First-principles data

- ordered Ga0.25In0.25Al0.5N (#12), ε_[001] = +1.5%, uniaxial: HSE06 hybrid DFT theoretical minimum direct energy gap 3.592 eV, strain energy per atom 2.130 meV per atom, uniaxial stress (+ tensile, − compressive) 4.563 GPa
- MoTaS2Se2 (P-6m2), on the lattice of MoVS2Se2: SCAN DOS within ~0.2 eV of EF 0.475 states/eV per atom
- ordered ScGa2Al0.5In0.5O6 (#5), ε_[100] = -1%, uniaxial: r2SCAN meta-GGA V/N 11.4 Å³ per atom
- monoclinic FeNbO4 (#13), (001) in-plane biaxial strain of -1%: DFT (PBEsol) magnetic moment per atom 0.83 μ_B/atom
- ZrAlFe2Ir2Ga2 (#115): r2SCAN meta-GGA E_f -0.46 eV/atom
- ordered HgSe0.2Te0.8 (#119): DFT (PBEsol) theoretical energy band gap 0.00 eV
- Mg2SiS4 (#164): DFT (PBEsol) elastic-constant Debye temperature TD 410.2 K
- ScAgHfS4 (#74), ε_[010] = -1%, uniaxial: PET-OMAD-S (machine-learned potential) V/N 21.0 Å³ per atom